Simulation summary

At the r2SCAN+rVV10 level, Bi1 Li1 Yb1 (No. 62) shows a volume of 24.7 A^3/atom.
At the DFT (r2SCAN) level, Ba2 Ge2 Pt1 Zn1 (No. 187) (remark: the magnetic order is undecided) shows a magnetic moment of 0.00 μB/atom.
At the hybrid DFT (HSE06) level, B1 Br1 N2 Sr2 (No. 166) shows a calculated minimum vertical gap between the valence and conduction bands of 4.09 eV.
At the DFT (PBEsol) level, NaAu (P63/mmc) shows a volume of 21.0 A^3/atom.
At the r2SCAN, quasi-harmonic to first order level, SrHF (P-62m) shows a r2SCAN-calculated average linear thermal expansivity at T = 300 K of 18.5 10⁻⁶/K and a Grüneisen γ (300 K, r²SCAN) of 1.54.
At the rev-vdW-DF2 level, CuGaCl4 (P-42c) shows a density of 3.14 g/cm^3 and an energy relative to competing phases of -31 meV/atom.
At the DFT (r2SCAN) level, NpIr2Si2 (P4/nmm) shows an E_form of -1.03 eV per atom.
According to r2SCAN with independent particles and HSE06's gap, at long wavelengths, Li1 O6 Sr2 Tc1 (No. 87) has a long-wavelength birefringence in the independent-particle approximation of 0.018 and an independent-particle refractive index in the long-wavelength limit of 2.48.